First-principles data

C₁₃H₁₃BrN₂O₂ (P2₁, no. 4)
functional: r²SCAN+rVV10
b-axis hole mass m_h,b: 6.1 m_0
m*_h,a: 38 m_0

Fr3ICl2 (P-3m1)
functional: r²SCAN+rVV10
valence-band hole effective mass within the ab plane: 5.0 m_0

(NH4)2PO2NH2S (P-1)
functional: r²SCAN+rVV10
m* of holes at 6° from the a-axis: 3.3 m_0
effective mass of holes at an angle of 21° to [111]: 6.4 m_0
effective mass of holes at an angle of 16° to [011̄]: 22 m_0

Na3Eu(PO4)2 (C2/m)
functional: r²SCAN
m*_h,a: 3.9 m_0
b-axis hole mass m_h,b: 5.9 m_0

K₃HgMn₂Cl₉ (P3̄m1, no. 164)
functional: r²SCAN+U+rVV10
valence-band hole effective mass within the ab plane: 2.9 m_0
c-axis hole mass m_h,c: 4.5 m_0

C₂₂H₁₂Cl₂N₂O (P1̄, no. 2)
functional: r²SCAN+rVV10
hole effective mass m_h* at 19° from [010]: 33 m_0
m* of holes at 21° from the a-axis: 45 m_0

KLiWBr₆ (P3̄1c, no. 163)
functional: r²SCAN+U+rVV10
valence-band hole effective mass within the ab plane: 2.7 m_0
c-axis hole mass m_h,c: 5.0 m_0

Ag₂TiF₈ (P3̄m1, no. 164)
functional: r²SCAN
valence-band hole effective mass within the ab plane: 17 m_0
c-axis hole mass m_h,c: 0.21 m_0

Bi₂MnFeO₆ (P1, no. 1)
functional: r²SCAN+U
hole effective mass at 2° from the normal to the ab plane: 0.68 m_0
m* of holes at 21° from the a-axis: 6.2 m_0
hole effective mass m_h* at 21° from [010]: 9.9 m_0

FeGa₂Se₄ (P4̄2m, no. 111)
functional: r²SCAN
valence-band hole effective mass within the ab plane: 2.2 m_0
c-axis hole mass m_h,c: 3.0 m_0

CsCdVBr₆ (C2, no. 5)
functional: r²SCAN+U+rVV10
b-axis hole mass m_h,b: 11 m_0
m* of holes at 7° from the a-axis: 30 m_0

NdSmO₂(O₂) (Cm, no. 8)
functional: r²SCAN
b-axis hole mass m_h,b: 0.93 m_0
hole mass 13° off the bc-plane normal: 1.6 m_0
m_h* (13° from c): 3.8 m_0

CsPuF₃ (C2/m, no. 12)
functional: r²SCAN
b-axis hole mass m_h,b: 2.3 m_0

Na₃Er₃TeS₈ (R3̄m, no. 166)
functional: r²SCAN
valence-band hole effective mass within the ab plane: 0.76 m_0
c-axis hole mass m_h,c: 4.4 m_0

RbNpI2Br6 (P-1)
functional: r²SCAN+rVV10
effective mass of holes at an angle of 17° to [11̄1]: 7.6 m_0
m* of holes at 14° from the a-axis: 9.6 m_0
effective mass of holes at an angle of 25° to [011]: 36 m_0

C32H24N2O8Rh2 (C2/m)
functional: r²SCAN+rVV10
b-axis hole mass m_h,b: 0.85 m_0

KSrTiF₆ (Imma, no. 74)
functional: r²SCAN+U
m*_h,a: 43 m_0

C₈H₆Cu₂I₂N₂ (P2₁/c, no. 14)
functional: r²SCAN+rVV10
m*_h,a: 1.9 m_0

FrRh(SO4)2 (P-1)
functional: r²SCAN
m* of holes at 9° from the a-axis: 1.7 m_0
hole effective mass at 15° from the normal to the ac plane: 3.6 m_0

Ba₂HTeO₆ (P1, no. 1)
functional: r²SCAN
m* of holes at 5° from the a-axis: 1.8 m_0
m_h* (28° from c): 6.6 m_0
hole effective mass at 8° from the normal to the ac plane: 34 m_0

Na₆WP₄ (P6₃mc, no. 186)
functional: r²SCAN
valence-band hole effective mass within the ab plane: 2.8 m_0
c-axis hole mass m_h,c: 1.9 m_0

BaSr7Mn2Ti6O24 (Amm2)
functional: r²SCAN+U
m*_h,a: 1.6 m_0
c-axis hole mass m_h,c: 2.1 m_0
b-axis hole mass m_h,b: 2.2 m_0

Rb₃Tm₃ThTe₈ (R3̄m, no. 166)
functional: r²SCAN+rVV10
valence-band hole effective mass within the ab plane: 0.45 m_0
c-axis hole mass m_h,c: 7.5 m_0

CuCd(SeO₃)₂ (P2₁/c, no. 14)
functional: r²SCAN
b-axis hole mass m_h,b: 7.1 m_0
c-axis hole mass m_h,c: 7.4 m_0